Calculated properties

The reaction O-[C6H11]* + MoCl5 → O-MoCl4* + [C6H11]Cl at a full inhibitor layer of 3-hexyne (bound by hexyne + H* → C6H11*; 2.7 per nm²), less one molecule per cell, on OH-terminated a-MoO₃ (4.1 OH/nm²) as a model for molybdenum native oxide (A = 1.46 nm² per cell) was studied in HSE06-D3(BJ)//r²SCAN+rVV10 (remark: not checked against measurements; one patch of a glass that a learned potential made), where its reaction energy (from the separated reactants to the separated products) equals 0.22 eV.

rutile-type TiO₂ with 2 substitutional Al on the Ti sublattice and 1 vacancy on the O sublattice per 8-formula-unit cell (lowest-energy config. found, fully strained (110) epi film on MoO₂, SG P1) was studied in r²SCAN+rVV10 (remark: not checked against measurements), where its strain energy relative to the stress-free cell equals 186.6 meV per formula unit, its mean in-plane stress (positive if tensile) equals -5.8 GPa, its strain imposed on the film's plane through the basal lattice constant (positive if tensile) equals 6.94 % and its strain imposed on the film's plane through lattice constant c (positive if tensile) equals -5.85 %.

Within r²SCAN+rVV10, H replacing Se (H_Se) in 2H-WSe₂ (remark: this charge state isn't settled) is found to have a Bader charge of the H atom (defect charge -1) of -0.40 e.

Within r2SCAN, the polar Pca2₁ phase of Hf₀.₂₅Zr₀.₇₅O₂ with 3.12 cat.% Ca and compensating vacancies on 1.56% of O sites (zero stress, single Zr₂₄Hf₇CaO₆₃ SQS, single domain, axis 1 ∥ long axis, axis 3 ∥ P (fluorite reference)) (remark: not checked against measurements) is found to have a piezoelectric constant e33 of -1.27 C/m², a piezoelectric constant e31 of -1.59 C/m², a piezoelectric constant e32 of -1.73 C/m², a piezoelectric constant e15 of -0.25 C/m² and a piezoelectric constant e24 of 0.66 C/m².

P replacing O (P_O) in Ga1 In1 O4 Zn1 (P2/m) (Ga and Zn ordered in rows, charge +2, spin 1/2, on the O site with 2 Ga and 2 Zn at a mean 2.03 Å, about C1 symmetry, nucleus: O with 2 Ga at 1.94 to 1.96 Å and 2 Zn at 1.99 to 2.07 Å, 3.26 Å from the atom with the most spin) was studied in r²SCAN on HSE06 geometries (remark: this charge is never the stable one), where its quadrupole coupling eQVzz/h of ¹⁷O equals 3.09 MHz and its net spin on the atom (in its Voronoi cell) equals 0.051 electrons.

a shorted capacitor of wurtzite Al0.67Sc0.33N (0001) between Pt(111) electrodes (8 cation planes thick, ordered alloy with zigzag chains of the rarer cation, fcc Pt strained to fit the film, single domain, with 1 N added for each outermost cation at its top interface, polarized toward the top interface) was studied in PBEsol on r²SCAN+rVV10 geometries (remark: not checked against measurements), where its shift of the top interface's electron barrier from the stoichiometric interface's equals -0.44 eV.

an isolated neutral S–Xe atom pair (lowest electronic state found, relative to the separated-atom limit) was studied in scalar-relativistic ωB97M-V (remark: not checked against measurements), where its interaction energy (0.6 Å apart) equals 930.6 eV, its interaction energy (0.7 Å apart) equals 563.2 eV, its interaction energy (0.8 Å apart) equals 358.6 eV, its interaction energy (0.9 Å apart) equals 241.2 eV, its interaction energy (1 Å apart) equals 165.6 eV and its interaction energy (1.1 Å apart) equals 114.3 eV.

Within r²SCAN with HSE06 band edges, Ta replacing Al (Ta_Al) in Al7 B1 N8 (Cm) (alloy with ordered site occupancy, 4b crystallographic site with 4 adjacent nitrogen atoms, 1.90 Å away on average) (remark: such peaks were too low in GaN) is found to have an emission peak if radiative (hole capture at charge +1) of 1.97 eV.

Within ωB97M-V//ωB97X-D3(BJ), the gas-phase dissociation CH2SiH3⁺ (rearranged) → SiH3CH⁺ (rearranged) + H (parent molecule: silylmethyl radical) (remark: not checked against measurements) is found to have a dissociation energy at 0 K of 4.13 eV.

polar orthorhombic (Pca21) Hf0.5Zr0.5O2 with Ca on 3.12% of the cation sites and compensating vacancies on 1.56% of the O sites ((001) film at 0% biaxial strain, one quasi-random Zr16Hf15CaO63 cell, uniform polarization reversal with oxygen crossing the cation planes, through Pbcm) was studied in LDA (remark: the same calculation in r2SCAN+rVV10 missed its lab check; real films switch at far lower fields), where its intrinsic coercive field from the path's steepest slope (forward) equals 17.7 MV/cm and its intrinsic coercive field from the path's steepest slope (backward) equals 17.9 MV/cm.

Al1 Hf1 (Cmcm) was studied in r²SCAN + defect scattering theory (remark: not checked against measurements), where its residual resistivity per at.% of excess Hf (dilute limit, with Hf on Al's site as the compensating defect) equals 32.7 μΩ cm and its residual resistivity per at.% of excess Al (dilute limit, with Al on Hf's site as the compensating defect) equals 29.7 μΩ cm.

gaseous Pt(O2CH)⁺ (singlet, cation of: (formato)platinum) was studied in ωB97X-D3(BJ), where its Hirshfeld charge on the Pt atom equals 0.80 e and its Hirshfeld charge on the formato ligand equals 0.20 e.